Calculations on an ordered monolayer of the thiol C12H26S (R-SH → RS* + ½ H2, R = dodecyl) on bare Ta(110) substrate with BEEF-vdW on rev-vdW-DF2 geometries (remark: not checked against measurements; a small difference, which magnifies errors) yield a differential reaction energy per molecule from 3.72 to 4.35 molecules/nm² (negative = favorable) of -3.4 eV and a differential reaction energy per molecule from 4.35 to 5.21 molecules/nm² (negative = favorable) of -1.3 eV.
With PBE0-D3(BJ), we obtain for the gas-phase reaction P(OiPr)3 → PH(OiPr)2 + Me2CO (remark: not checked against measurements) a molar enthalpy of reaction, Δ_rH_m, at 298 K of 122.8 kJ mol⁻¹ and a reaction entropy at a temperature of 298 K and a pressure of 1 bar of 195 J/(mol K).
Calculations on the gas-phase reaction HfH(NMe2)3 → Hf(NMe2)3 + H with ωB97M(2)//PBE0-D3(BJ) (remark: not checked against measurements) yield a bond-breaking enthalpy at 298 K of 349.1 kJ mol⁻¹.
Calculations on Al impurity in the Σ17 (410)/[001] symmetrical tilt grain boundary of fcc Cu (area per solute atom of 0.79 nm²) with GGA-PBEsol (remark: only its sign in r2SCAN was checked against measurements) yield an effect of solute on work of separation, per solute atom, Rice-Wang (positive = cohesion-enhancing, negative = embrittling), ground-state solute site on either fracture surface of 0.12 eV.
Calculations on the gas-phase dissociation GaBr2I⁻ → GaBr2 + I⁻ with ωB97M-V//ωB97X-D3(BJ) (remark: not checked against measurements) yield a D(0 K) of 1.91 eV.
With dielectric-dependent range-separated hybrid r2SCAN, we obtain for substitutional P on the S site in a freestanding puckered GeS monolayer a favored charge state with the Fermi energy at the gap centre of -1 e, a stable charge state, max. of 1 e and a lowest thermodynamically stable charge state of -1 e.
Calculations on an In atom (bonded to 5 O; 2.60 Å from the defect) at interstitial H (charge -1; as H on metal; nearest metals Zn at 1.5 Å, Ga at 2.1 Å, In at 2.6 Å, In at 3.2 Å and Ga at 3.5 Å) in amorphous indium gallium zinc oxide with an atomic ratio of In:Ga:Zn = 2:1:1 with LAK on r2SCAN geometries (remark: such values missed their lab check, which had only other elements; a learned potential made the glass; usually not the lowest form at this charge) yield a ¹¹⁵In C_Q of -229 MHz.
With RPBE//rev-vdW-DF2, we obtain for the reaction Ta(CH3O)* + H* → Ta* + CH3OH* on N-terminated ε-TaN(10-11) (remark: only an estimate, as no saddle converged) an Ea relative to separately adsorbed reactants of 3.30 eV.
Calculations on Co_Si in NiSi (nickel monosilicide) (space group #62) with r2SCAN + defect scattering theory (remark: not checked against measurements; the functionals differ widely) yield an orientationally averaged specific residual resistivity (dilute limit) of 7.80 μΩ cm per at.%, a dilute-limit defect resistivity per at.% for current along a of 6.04 μΩ cm per at.%, a dρ_0,b/dc (c → 0) of 8.40 μΩ cm per at.% and an out-of-plane (c-axis) residual resistivity per at.%, dilute limit of 8.96 μΩ cm per at.%.
With LDA + Landauer transport, we obtain for the bcc W Σ7(321)[-111] symmetric tilt GB with Co solute (W-site substitution, solute areal density 5.32 nm⁻²) (remark: the same calculation in r2SCAN missed its lab check on pure metals' clean boundaries; the solute changed the boundary's structure; what a magnetic solute adds depends strongly on the functional; the functionals differ on the solute's moment; may not be converged; its magnetic state is unsure) a ΔRA relative to the clean boundary of 0.35 fΩ m², a resistance-area product of 1.41 fΩ m², an average reflection probability R of 57.4 % and an area-normalized Landauer conductance of 0.4056 ×10¹⁵ S/m².
Calculations on an isolated system of one neutral oxygen atom and one neutral phosphorus atom (lowest-energy electronic solution found, vs. two non-interacting atoms) with scalar-relativistic ωB97M-V (remark: not checked against measurements) yield a potential energy of interaction with the atoms 0.35 Å apart of 826.9 eV, a potential energy of interaction with the atoms 0.4 Å apart of 585.2 eV, a potential energy of interaction with the atoms 0.45 Å apart of 427.4 eV, a potential energy of interaction with the atoms 0.5 Å apart of 321.6 eV, a potential energy of interaction with the atoms 0.6 Å apart of 196.6 eV and a potential energy of interaction with the atoms 0.7 Å apart of 122.7 eV.
Calculations on Pt in bcc Mo at the Σ = 3 symmetric tilt boundary, GB plane (112), rotation axis [1-10] (area per solute atom of 0.73 nm²) with r²SCAN (remark: this method missed its lab check) yield a segregation energy at the most stable site, relative to a substitutional site in bulk Mo (negative = favorable segregation) of -0.62 eV.
With ωB97M-V//ωB97X-D3(BJ), we obtain for the gas-phase dissociation Al(NEtMe)2 → Al(NEtMe) + NEtMe (remark: not checked against measurements) a dissociation energy at 0 K of 1.79 eV.
With LAK, we obtain for Hg2 Pt1 (space group #123) (r2SCAN lattice parameters and atomic positions) (remark: the lattice has imaginary phonons at 295 K in one or more functionals) a ρ₀λ product along a (constant mean free path approximation) of 12.4 ×10⁻¹⁶ Ω m², a ρ₀λ product along c (constant mean free path approximation) of 15.6 ×10⁻¹⁶ Ω m² and a ρλ product (constant mean free path, from the direction-averaged conductivity) of 13.4 ×10⁻¹⁶ Ω m².
Calculations on a H_i-As_Ge pair in diamond-cubic germanium (at the measured lattice, charge 0, atom: Ge with 1 H at 1.60 Å, 3 Ge at 2.42 Å and 1 As at 3.05 Å, 1.6 Å from the defect) with r²SCAN yield a ground-state partial charge on germanium from Bader analysis of 0.27 e and a shift in the QTAIM atomic charge of Ge from its value in the defect-free crystal of 0.27 e.
Calculations on Ag3BO3 (silver orthoborate) (space group #155) (r2SCAN lattice parameters and atomic positions) with r²SCAN (remark: the lattice has imaginary phonons at 295 K in one or more functionals) yield a ρ₀λ product along a (constant mean free path approximation) of 129 ×10⁻¹⁶ Ω m², a ρ₀λ product along c (constant mean free path approximation) of 115 ×10⁻¹⁶ Ω m² and a ρλ product (constant mean free path, from the direction-averaged conductivity) of 124 ×10⁻¹⁶ Ω m².
Calculations on an In atom (bonded to 6 O; 3.59 Å from the defect) at interstitial H (charge -1; as a hydroxyl; nearest metals In at 2.6 Å, Zn at 2.7 Å, In at 2.8 Å, Zn at 2.8 Å and Zn at 2.9 Å) in amorphous indium zinc oxide with an atomic In:Zn ratio of 1:2 with r²SCAN (remark: such values missed their lab check, which had only other elements; a learned potential made the glass; metals trap two of the electrons, and in HSE06 such forms are almost never as stable as charge +1; includes a lasting rearrangement of the glass) yield a ¹¹⁵In C_Q of 285 MHz and an EFG tensor asymmetry of 0.31.
Calculations on Ta_i in zincblende gallium(III) phosphide with r²SCAN (remark: the spin is unsure; a lower state may be missing) yield a number of singly occupied orbitals in the +4 charge state of 1, a number of singly occupied orbitals in the +3 charge state of 0.0, a number of singly occupied orbitals in the +2 charge state of 3, a number of singly occupied orbitals in the +1 charge state of 2, a number of singly occupied orbitals in the 0 charge state of 1 and a number of singly occupied orbitals in the -1 charge state of 0.0.
Calculations on the gas-phase reaction HfCp2Cl2 + Si(O)(OSiH3)2 → Hf(OSiCl(OSiH3)2)Cp2Cl (second reactant: a molecular model of a silanone, which is an Si=O; surface modeled: silica) with r2SCAN-D4//ωB97X-D3(BJ) (remark: not checked against measurements) yield a H(products) − H(reactants) at 298 K of -285.5 kJ mol⁻¹.
Calculations on host Zn-O bond close to the interface of an amorphous HfO2 film on amorphous InGa3Zn2O8 (0.3 Å into the amorphous HfO2 from interface 1, total charge 0, reaction: Zn-O + H2 → Zn-H + H-O) with HISS + transition-state theory with a kT/h prefactor (remark: one path at one site in one model; the bonds that change differ from those named; an end point may not be fully relaxed; may include a change elsewhere in the stack; the end differs between HSE06 and r2SCAN; not checked against measurements) yield a log10 k_−1 (k_−1 in s⁻¹, reverse step, ZPE-corrected) at 125 °C of 7.0 and a log10 k_−1 (k_−1 in s⁻¹, reverse step, ZPE-corrected) at 400 °C of 9.7.
With HSE, we obtain for interstitial F in amorphous In-Ga oxide (In:Ga = 1:1) (at a site where it rests at charge -1 as a fluoride ion, with F bonded to In at 2.17 Å, In at 2.18 Å, In at 2.24 Å, Fermi level at the conduction band minimum, against ½F2) (remark: a learned potential made the glass; not checked against measurements; one site in one model) a formation energy of the defect in the -1 charge state of -2.94 eV.
With HSE06-D3(BJ)//r2SCAN+rVV10, we obtain for bis(2,4-dimethylpentadienyl)ruthenium adsorbed on a full inhibitor layer of acetic acid (bound by AcOH + OH* → C2H3O2* + H2O; 3.4 per nm²) on a-SiO2 slab with 4.1 surface OH per nm² (1.45 nm² periodic slab model) (remark: not checked against measurements; one patch of a glass that a learned potential made; the slab has a lower form) a ΔE_ads for the molecularly adsorbed state (negative = stable) of -0.81 eV.
With optB88-vdW//r2SCAN+rVV10, we obtain for MoO2Cl2 adsorbed on a full inhibitor layer of butyltrihydroxysilane (bound by Si(nBu)(OH)3 → SiC4H11O3* + ½ H2; 5.6 per nm²), less one molecule per cell, on bare (100) face of TiN (1.78 nm² periodic slab model) (remark: not checked against measurements; includes a rearrangement of the surface; it binds more strongly between the inhibitors) a ΔE_ads for the molecularly adsorbed state (negative = stable) of -1.04 eV.
Calculations on an O atom (neighbours Ga at 1.84 Å (which has 4 O), Ga at 1.84 Å (4 O), Zn at 2.02 Å (4 O)) in low-density amorphous InGaZnO4 (5.24 g/cm³) (pristine, quenched model 7) with HSE06 ΔSCF on r2SCAN geometries (remark: not checked against measurements; a learned potential made the glass) yield an O 1s core-level binding energy shift relative to the O average in the defect-free film of 0.43 eV.